Calculated properties

## monolayer MoTe2 on Cd(10-10)
r2SCAN+rVV10 results
change of vacuum level on adding the sheet: 0.025 eV

## ML phosphorene/Cd (10-10)
r2SCAN+rVV10 results
change of vacuum level on adding the sheet: 0.285 eV